GGA-PBEsol gives tetragonal AlBN₂ (P4̄m2) (remark: without LO-TO splitting) a maximum zone-center phonon frequency (no LO-TO splitting) of 1063 cm^-1.
GGA-PBEsol predicts that monoclinic ordered LaAl₀.₂₅Ga₀.₇₅ (Cm) (+2% biaxial strain in the (001) plane, other dimensions held) (remark: without LO-TO splitting) has a maximum zone-center phonon frequency (no LO-TO splitting) of 266 cm^-1.
r²SCAN gives orthorhombic Na₃VS₂Se₂ (Fmm2) (remark: without LO-TO splitting) a maximum zone-center phonon frequency (no LO-TO splitting) of 482 cm^-1.
HSE12s predicts that ZrIr2Zn (P4/mmm) (-1.5% biaxial strain in the (110) plane) (remark: without LO-TO splitting) has a maximum zone-center phonon frequency (no LO-TO splitting) of 237 cm^-1.
rVV10 predicts that orthorhombic CuSiO₃ (Pmma) (-3% uniaxial strain along [010]) (remark: not the ground state; without LO-TO splitting) has a maximum zone-center phonon frequency (no LO-TO splitting) of 1022 cm^-1.
HSE gives RuPt (P4/mmm) (+3.6% shear strain between [100] and [001]) (remark: without LO-TO splitting) a maximum zone-center phonon frequency (no LO-TO splitting) of 217 cm^-1.
HSE12s predicts that tetragonal YIn₂Al (P4/mmm) (remark: without LO-TO splitting) has a maximum zone-center phonon frequency (no LO-TO splitting) of 229 cm^-1.
HSE predicts that orthorhombic Li₄AgNI₂ (Immm) (remark: without LO-TO splitting) has a maximum zone-center phonon frequency (no LO-TO splitting) of 603 cm^-1.